DFT results

- AlN(0001), with three F for every four top Al atoms, etch step *AlF + *N + HF(g) + HF(g) → *AlF-F + *N-H + HF(g) (HF splitting its H-F bond over AlF and N, with a second HF as the proton's relay), at a site with one N that starts bonded to Al at 1.91, Al at 1.93, Al at 1.94 and Al at 1.95 Å, 1.00 nm² cell: r²SCAN+rVV10 (remark: other bonds change too; the polar slab has an unscreened field) change in supercell dipole along the outward surface normal, from the pre-reaction surface to the post-reaction surface free of gaseous products 0.22 e Å
- α-Al2O3 [R-3c, rhombohedral], nitrogen–zinc complex (NO–ZnAl), in its lowest form at each charge: DD-r²SCAN (remark: the supercell may bias an open shell's anisotropy; not checked against measurements) algebraically smallest eigenvalue of P_ij, the elastic dipole tensor, in the -1 charge state with E_F at the valence-band edge (positive if the crystal expands) 5.6 eV, middle eigenvalue of the elastic dipole tensor, charge state -1, E_F at the valence band maximum (positive for lattice expansion) 17.4 eV, maximum principal elastic dipole, charge -1, E_F − E_VBM = 0 (positive for expansion) 17.8 eV
- bare Co(0001) surface, C atom (bonded to H and 2 C, and to 3 Co of the surface; one of 2 alike) of intact adsorbed Mo(C6H6)2, coverage 1.19 per nm²: PBEsol ΔSCF on r²SCAN+rVV10 geometries (remark: not checked against measurements; partly dissociated, with a bond stretched by over 18%) core-level C 1s binding-energy shift (relative to C bonded to H, 2 C and Mo in gaseous Mo(C6H6)2, after adding the adsorbate-free surface's work function) -0.22 eV
- a-In-La-O (In:La = 5:1) containing an H_i defect: HSE06 (relaxed in HSE06) (remark: a learned potential made the glass; not checked against measurements; a larger cell would probably lower r2SCAN's barrier at some sites) site-to-site standard deviation of the minimum single-hop barrier from metal-bound H to a hydroxyl, q = -1 0.40 eV
- near-interface Si vacancy in Si2N2O/Si(001), 0.9 Å into the Si from interface 2, at a site bonded to 1 N + 1 O + 2 Si, Fermi level at the VBM of Si, against Si: r²SCAN (remark: one site in one model; a broken-symmetry spin state; not checked against measurements) formation energy for a defect charge of 0 2.54 eV
- ruthenium [P6₃/mmc], Cu-Cl complex (substitutional Cu and off-center substitutional Cl on two Ru sites), 96-site cell, d_pair = 3.68 Å, site-to-site distance 4.27 Å, 3 host neighbors in common, CN(Cl–Ru) = 3: PBEsol on rescaled r²SCAN geometries (remark: the same calculation in r2SCAN missed its lab check on indium's pairs in Cu and Ag; may include binding to the vacancy beside Cl) E_bind (> 0 attractive, < 0 repulsive) -0.060 eV
- 4H-SiC(11-20)/SiO2 interface structure, Si vacancy (charge +2; 2.2 Å into the 4H-SiC from the interface; nearest its centre are C at 0.5 Å, C at 1.6 Å and C at 1.6 Å) in a stack: PBEsol on HSE06 geometries (remark: atoms' shifts narrowly missed their lab check; one small model of the interface; includes a wider rearrangement of the stack; atoms move off their sites) defect-induced chemical shift of the silicon 2p binding energy (initial state, one atom, higher-valued of 2 environments at 3.2 Å from the defect centre) 2.24 eV, C 1s ΔBE due to the defect (initial state, single atom, r = 3.2 Å from the defect centre) 0.96 eV
- CaF2(111), ligand transfer F* + SiHCl(CH3)2 → Cl* + SiHF(CH3)2, which hands Cl to a top Ca atom (originally bonded to 7 F), 1.52 nm² cell: transition-state theory on ωB97M-V//r²SCAN+rVV10 (remark: r2SCAN+rVV10 missed its lab check on barriers; a barrierless path may exist; a lower path may exist) log10 of the pseudo-first-order rate constant in s⁻¹ per free site, from the gas at 1 Torr and 150 °C -3.0, log10 of the pseudo-first-order rate constant in s⁻¹ per free site, from the gas at 1 Torr and 250 °C -2.4, log10 of the pseudo-first-order rate constant in s⁻¹ per free site, from the gas at 1 Torr and 350 °C -1.9, log10 of the rate constant (s⁻¹) from the adsorbed state at 150 °C 4.1, log10 of the rate constant (s⁻¹) from the adsorbed state at 250 °C 5.5, log10 of the rate constant (s⁻¹) from the adsorbed state at 350 °C 6.5
- MgO [Fm-3m], Os on Mg's site, charge +2, spin 1, about D4h symmetry, nucleus: Os with 6 O at 1.98 to 2.05 Å, part of the defect and with the most spin: r²SCAN on HSE06 geometries (remark: transition-metal guests' couplings missed their lab check; the orbital term is left out, and may be large; the isotropic part lacks core polarization; in a test radical the isotropic part was over 25% off the all-electron value) Os-189 anisotropic HFCC b (A∥ = a + 2b) 38.3 MHz
- C [Fd-3m], Mg on C's site next to a vacancy of C, charge -1, spin 3/2, about C2h symmetry, nucleus: C with 3 C at 1.49 to 1.51 Å and 1 Mg at 2.09 Å, with the most spin, mean of 4 alike: DD-PBE0 on HSE06 geometries (remark: the ground state is unsure) ¹³C Fermi contact term a 44.8 MHz, dipolar ¹³C hyperfine coupling constant T (A∥ = a_iso + 2T) 15.6 MHz, Voronoi atomic spin population ρ 0.410 electrons
- 4H-CSi [P63mc, hexagonal], rhenium on the silicon site (ReSi), 4H polytype, charge +2, spin 1/2, on the quasi-cubic site of Si, about C1 symmetry, nucleus: C with 3 Si at 1.92 to 1.94 Å and 1 Re at 1.94 Å, 1.94 Å from the atom with the most spin: PBEsol on HSE06 geometries ¹³C Fermi contact term a -9.55 MHz, dipolar ¹³C hyperfine coupling constant T (A∥ = a_iso + 2T) 3.47 MHz, Voronoi atomic spin population ρ 0.038 electrons
- amorphous oxide of In and Zn in the atomic ratio 1:2, Zn atom (neighbours O at 1.92, 1.98 and 2.00 Å; H at 1.60 Å; nearest metal Zn at 2.69 Å; 1.6 Å from the defect) at an O vacancy holding one H (charge -1; as H on metal; the missing O was bonded to 1 In and 3 Zn; nearest metals Zn at 1.9 Å, Zn at 2.1 Å, In at 2.3 Å, Zn at 2.4 Å and Zn at 2.8 Å): r²SCAN (remark: such values missed their lab check; a learned potential made the glass; it may ionize in a larger cell; metals trap two of the electrons, and in HSE06 such forms are almost never as stable as charge +1) electric quadrupole interaction constant C_Q(⁶⁷Zn) 17.7 MHz, η (EFG) 0.64
- gas-phase reaction MoH2Cp2 + Si(NH2)(OSiH3)3 → MoH(NH2)Cp2 + SiH(OSiH3)3, second reactant: a molecular model of an amino group on oxide; surface modeled: silicon oxynitride: transition-state theory with Eckart tunneling on PW6B95-D3(BJ)//ωB97X-D3(BJ) (remark: not checked against measurements; part of the path wasn't followed, so the barrier may be higher) decadic logarithm of the reaction rate constant in cm³ per molecule per second at 100 °C in the high-pressure limit -42.7, decadic logarithm of the reaction rate constant in cm³ per molecule per second at 200 °C in the high-pressure limit -37.5, decadic logarithm of the reaction rate constant in cm³ per molecule per second at 300 °C in the high-pressure limit -34.1, decadic logarithm of the reaction rate constant in cm³ per molecule per second at 400 °C in the high-pressure limit -31.7
- reconstructed F-terminated amorphous SiO2, one impact of a neutral 25 eV Kr atom, incident along the normal, on a line that passes 0.56 Å from F 1.4 Å below the top and 0.92 Å from Si 2.3 Å below the top, slab at 0 K: r²SCAN molecular dynamics (remark: one trajectory, not a mean; a learned potential made the glass) distance of closest approach between the projectile and any F atom 1.84 Å, distance of closest approach between the projectile and any O atom 2.29 Å, distance of closest approach between the projectile and any Si atom 1.96 Å
- reconstruction of clean monoclinic HfO2(001) in which 2 F were then put in place of O at 2.8 per nm², recoil ejection of HfF3 from the surface, kick along the outward normal to the group HfF3 as a whole with ligands that it shared with its neighbours, which has 4 Hf-O and 3 F-Hf bonds to the surface and whose Hf lies 1.60 Å below the highest atom, 1.06 nm² cell at 0 K, one trajectory after a recoil of 30.52 eV: r²SCAN molecular dynamics restoring force on HfF3 at 227.13 fs 1.55 eV/Å, restoring force on HfF3 at 260.18 fs 0.20 eV/Å
- polar orthorhombic Hf0.75Zr0.25O2 with Ge substituting for 3.12% of the cations, stress-free, one quasi-random Hf23Zr8GeO64 cell: r²SCAN+rVV10 mean q_B(Ge) 2.51 e, mean q_B(Hf) 2.73 e, mean q_B(Zr) 2.69 e, mean q_B(O) -1.36 e